wolframite-type manganese molybdate (P2/c), iron substitutional on manganese, 1/4 substitution by PBE (remark: not the ground state; doubtful: the moment doesn't fit the electron count, so bands are partly filled on this k-mesh) -> total spin moment ms of the cell 18.88 μB, largest atomic spin magnetic moment 4.127 μB
low cristobalite (silica), antimony substitutional on silicon, 1/8 substitution by PBEsol+D3 -> total spin moment ms of the cell 1 μB, largest atomic spin magnetic moment 0.193 μB
rhodochrosite (MnCO3) (R-3c), neutral Mn vacancy, 40-atom cell by r²SCAN -> total spin moment ms of the cell 3 μB, largest atomic spin magnetic moment 4.574 μB
Sn2PtS6 (P-3m1), N substituting for S (site 1 of 3), 1 in 24 by r²SCAN (remark: doubtful) -> total spin moment ms of the cell 1 μB
InGaZnO₄ (IGZO) (R3m), lithium substitutional on zinc, 1/4 substitution by LDA -> total spin moment ms of the cell 1 μB, largest atomic spin magnetic moment 0.163 μB
rutile MgF2 (P42/mnm), Au substituting for Mg, under +1.5% of biaxial strain in the (001) plane, 1 in 8 by AM05 -> total spin moment ms of the cell 1 μB, largest atomic spin magnetic moment 0.612 μB
SnSiO4 (Cmmm), neutral Sn vacancy, under +2% of biaxial strain in the (001) plane ({001} on the underlying tetragonal axes), 24-atom cell by PBEsol (remark: doubtful: the moment doesn't fit the electron count, so bands are partly filled on this k-mesh) -> total spin moment ms of the cell 3.683 μB, largest atomic spin magnetic moment 0.588 μB
ordered Cd₀.₅Zn₀.₅S₀.₅Se₀.₅ (P3m1), neutral hydrogen interstitial, 36 atoms/cell by PBE (remark: doubtful: the moment doesn't fit the electron count, so bands are partly filled on this k-mesh) -> total spin moment ms of the cell 0.780 μB, largest atomic spin magnetic moment 0.122 μB
Ge3Si5 (P3m1), neutral Si vacancy (site 4 of 5), 32-atom cell by PBE (remark: doubtful) -> total spin moment ms of the cell 0.336 μB, largest atomic spin magnetic moment 0.031 μB
C (carbon) (R3̄m), neutral carbon self-interstitial, 36 atoms/cell by SCC-DFTB+LJ (tight binding) (remark: doubtful: the moment doesn't fit the electron count, so bands are partly filled on this k-mesh) -> total spin moment ms of the cell 1.308 μB, largest atomic spin magnetic moment 1.149 μB
KLaRu2O6 (Amm2), Sb substituting for Ru, 1 in 6 by PBE (remark: doubtful) -> total spin moment ms of the cell 0.008 μB, largest atomic spin magnetic moment 0.010 μB
GaCu₂ScO₄ (P3̄m1), mercury substitutional on gallium, 1/4 substitution by RPBE -> total spin moment ms of the cell 0.991 μB, largest atomic spin magnetic moment 0.075 μB
ordered Mg₀.₄Zn₀.₆O (R3m), nitrogen substitutional on oxygen (site 4 of 5), 1/15 substitution by PBE (remark: doubtful: the moment doesn't fit the electron count, so bands are partly filled on this k-mesh) -> total spin moment ms of the cell 0.750 μB, largest atomic spin magnetic moment 0.295 μB
Au₂SrO₄ (I4₁/a), neutral gold self-interstitial, 28 atoms/cell by r²SCAN -> total spin moment ms of the cell 1 μB, largest atomic spin magnetic moment 0.161 μB
ordered Ge₀.₆₂₅Si₀.₃₇₅ (P3m1), neutral hydrogen interstitial, 32 atoms/cell by PBE (remark: doubtful) -> total spin moment ms of the cell 0.248 μB, largest atomic spin magnetic moment 0.019 μB
WMo3S8 (Cm), Cl substituting for S (site 6 of 6), 4.17% Cl by PBEsol0 (remark: doubtful) -> total spin moment ms of the cell 0.000 μB, largest atomic spin magnetic moment 0.003 μB
Cr₂S₃ (chromium(III) sulfide) (R3̄), neutral boron interstitial, 30 atoms/cell by PBE (remark: doubtful) -> total spin moment ms of the cell 1 μB
InLiRbCsCl₆ (F4̄3m), cadmium substitutional on indium, 1/4 substitution by PBEsol (remark: doubtful) -> total spin moment ms of the cell 0.496 μB, largest atomic spin magnetic moment 0.039 μB
trigonal selenium, neutral hydrogen interstitial, 27 atoms/cell by PBE+D3(BJ) (remark: doubtful: it relaxed to a cell whose proportions differ from the given one's by over 8%) -> total spin moment ms of the cell 0.333 μB, largest atomic spin magnetic moment 0.079 μB
ordered W₀.₇₅Mo₀.₂₅O₃ (P4), neutral oxygen vacancy (site 3 of 6), 32 atoms/cell by PBEsol (remark: doubtful) -> total spin moment ms of the cell 0.220 μB, largest atomic spin magnetic moment 0.059 μB
Li2PNO6 (R32), Mn substituting for Li, 1 in 8 by AM05 (remark: doubtful: the moment doesn't fit the electron count, so bands are partly filled on this k-mesh) -> total spin moment ms of the cell 4.593 μB, largest atomic spin magnetic moment 4.408 μB
Rb₂PbCl₆ (rubidium hexachloroplumbate) (Fm3̄m), neutral hydrogen interstitial, 36 atoms/cell by PBEsol (remark: doubtful: the moment doesn't fit the electron count, so bands are partly filled on this k-mesh) -> total spin moment ms of the cell 0.750 μB, largest atomic spin magnetic moment 0.193 μB
CoNiTi2O6 (R3), Fe substituting for Co, 1 in 4 by PBE -> total spin moment ms of the cell 21 μB, largest atomic spin magnetic moment 3.487 μB
M-yttrium niobate, nitrogen substitutional on oxygen (3-fold site), 12.5% N doping by r²SCAN -> total spin moment ms of the cell 1 μB, largest atomic spin magnetic moment 0.531 μB